Q: What does r²SCAN on HSE06 geometries give for Os substituting for Ga (Os_Ga) in β-gallia in C2/m (charge +1, spin 1, on the Ga site with 6 O at a mean 2.00 Å, about Cs symmetry, nucleus: O with 2 Ga at 1.86 to 1.97 Å and 1 Os at 1.99 Å, 1.99 Å from the atom with the most spin, mean of 2 alike)?
A: The ¹⁷O quadrupole coupling constant is 4.63 MHz and the net spin within the atom's Voronoi cell is 0.088 electrons.

Task: estimate the r²SCAN on HSE06 geometries result for Al on Hf's site next to N on O's site in HfZrO4 in Pc (polar orthorhombic phase, Hf and Zr in alternate (001) planes, charge +3, spin 1/2, on the O site with 2 Hf and 1 Zr at a mean 2.11 Å, about C1 symmetry, nucleus: O with 1 Al at 1.89 Å, 1 Hf at 2.15 Å and 2 Zr at 2.23 to 2.28 Å, 2.61 Å from the atom with the most spin).
Answer: ¹⁷O quadrupole coupling constant -1.81 MHz and net spin within the atom's Voronoi cell 0.011 electrons

Task: estimate the r²SCAN on HSE06 geometries result for Os substituting for Al (Os_Al) in corundum (aluminium oxide) (charge +1, spin 1, about C1 symmetry, nucleus: O with 3 Al at 1.85 to 2.00 Å and 1 Os at 1.99 Å, 1.99 Å from the atom with the most spin) (remark: not fully relaxed; the sign means little, as η is near 1).
Answer: ¹⁷O quadrupole coupling constant 3.80 MHz

Q: What does r²SCAN on HSE06 geometries give for the Sc-vacancy pair (Sc_Zr–V_O) in monoclinic zirconium oxide in P21/c (charge +2, spin 1/2, on the O site with 3 Zr at a mean 2.09 Å, about C1 symmetry, nucleus: O with 3 Zr at 2.05 to 2.22 Å, 2.59 Å from the atom with the most spin)?
A: The ¹⁷O quadrupole coupling constant is -1.91 MHz and the net spin within the atom's Voronoi cell is 0.104 electrons.

Q: What does r²SCAN on HSE06 geometries give for Tc substituting for Ti (Tc_Ti) in rutile (titania) (charge +1, spin 1, about C2 symmetry, nucleus: O with 1 Tc at 1.90 Å and 2 Ti at 2.03 to 2.07 Å, 1.9 Å from the atom with the most spin, mean of 2 alike)?
A: The ¹⁷O quadrupole coupling constant is -1.59 MHz and the net spin within the atom's Voronoi cell is 0.038 electrons.

Task: estimate the r²SCAN on HSE06 geometries result for Ta substituting for Hf (Ta_Hf) in polar orthorhombic hafnium dioxide in Pca21 (charge -1, spin 1, about C1 symmetry, nucleus: O with 2 Hf at 2.01 to 2.07 Å and 1 Ta at 2.18 Å, 2.18 Å from the atom with the most spin) (remark: the electron may be partly the host's own).
Answer: ¹⁷O quadrupole coupling constant 1.80 MHz and net spin within the atom's Voronoi cell 0.068 electrons

Q: What does r²SCAN on HSE06 geometries give for the Al-B pair (Al_Si–B_Si) in hafnon (hafnium orthosilicate) (charge -1, spin 1/2, about Cs symmetry, nucleus: O with 1 Al at 1.73 Å and 2 Hf at 2.04 to 2.15 Å, 2.77 Å from the atom with the most spin, mean of 2 alike) (remark: the sign means little, as η is near 1)?
A: The ¹⁷O quadrupole coupling constant is 0.80 MHz.

Task: estimate the DFT-HSE06 result for the Zn-F pair (Zn_In–F_i) in cubic indium sesquioxide (charge -1, spin 1/2, on the In site with 6 O at a mean 2.18 Å, about C1 symmetry, nucleus: O with 3 In at 2.11 to 2.17 Å and 1 Zn at 2.28 Å, 2.63 Å from the atom with the most spin) (remark: the sign means little, as η is near 1).
Answer: ¹⁷O quadrupole coupling constant 1.41 MHz and asymmetry parameter η 0.97